First-principles data

| compound | symmetry | system | method | result |
|---|---|---|---|---|
| Nb2CN | Pmmm | +2.25% uniaxial strain along [010] | DFT-PBE | average DOS within approximately ±0.4 eV of the Fermi level 0.432 states/eV per atom; elastic strain energy 6.718 meV atom⁻¹; σ$_{uniaxial}$ (tensile > 0) 8.700 GPa |
| V$_6$CN$_5$ | P2/m | - | DFT (LDA) | average DOS within approximately ±0.4 eV of the Fermi level 0.785 states/eV per atom |
| GaAlNAs | P3m1 | +2% (0001) biaxial strain, out-of-plane dimension fixed | DFT-PBE | average DOS within approximately ±0.4 eV of the Fermi level 0.104 states/eV per atom; elastic strain energy 8.022 meV atom⁻¹; mean biaxial stress (tension positive) 3.664 GPa |
| Ga$_2$NP | P3m1 | 1.5 GPa | DFT (LDA) | average DOS within approximately ±0.4 eV of the Fermi level 0.059 states/eV per atom |
| nickel(II) oxide | P4/nmm | - | LDA (VWN) | average DOS within approximately ±0.4 eV of the Fermi level 0.910 states/eV per atom |
| HfVS$_4$ | P$\bar{6}$m2 | treated as non-magnetic | DFT-r2SCAN | average DOS within approximately ±0.4 eV of the Fermi level 0.451 states/eV per atom |
| MoCr3O8 | P2/m | -1.6% uniaxial strain along [001] | DFT-PBE | average DOS within approximately ±0.4 eV of the Fermi level 0.321 states/eV per atom; spin polarization near the Fermi level 65.97 %; largest atomic spin magnetic moment 2.496 μB |
| In$_8$WSSe$_6$ | P3m1 | 0.5 GPa | DFT-r2SCAN | average DOS within approximately ±0.4 eV of the Fermi level 0.232 states/eV per atom |
| cubic titanium(III) fluoride | - | - | DFT-PBEsol | average DOS within approximately ±0.4 eV of the Fermi level 0.562 states/eV per atom; spin polarization near the Fermi level 87.82 %; largest atomic spin magnetic moment 0.913 μB |
| ZnCdCu$_4$O$_6$ | Cm | - | DFT-PBEsol | average DOS within approximately ±0.4 eV of the Fermi level 0.364 states/eV per atom |
| ZrTi$_5$N$_6$ | C2/m | -3% isotropic strain within the (001) plane | optB88-vdW | average DOS within approximately ±0.4 eV of the Fermi level 0.393 states/eV per atom |
| Co2Si-type dinickel germanide | - | -3% isotropic strain within the (100) plane | PBEsol+SOC | average DOS within approximately ±0.4 eV of the Fermi level 0.432 states/eV per atom |
| Zr$_5$TiN$_6$ | Pmmm | - | revPBE | average DOS within approximately ±0.4 eV of the Fermi level 0.342 states/eV per atom |
| Pb2CGe | Cm | - | DFT-r2SCAN | average DOS within approximately ±0.4 eV of the Fermi level 0.315 states/eV per atom |
| Ta$_3$V$_7$Ge$_6$ | P$\bar{6}$2m | +1.5% isotropic strain within the (10$\bar{1}$0) plane | optB86b-vdW | average DOS within approximately ±0.4 eV of the Fermi level 0.738 states/eV per atom |
| Fe$_2$PtPd$_3$Ni$_6$ | Pmm2 | - | DFT (LDA) | average DOS within approximately ±0.4 eV of the Fermi level 1.146 states/eV per atom; spin polarization near the Fermi level -54.68 %; largest atomic spin magnetic moment 3.029 μB |